{"formula": "bare Cu(100)", "case": "ordered monolayer of the amine C10H6F17N (R-NH2 → RNH2*, R = 1H,1H,2H,2H-perfluorodecyl), 3.16 molecules per nm², 1 per cell", "xc": "rev-vdW-DF2", "remark": "this kind of calculation missed its lab check; such tilts were far too large", "tilt of the tails from the surface normal [degrees]": 44}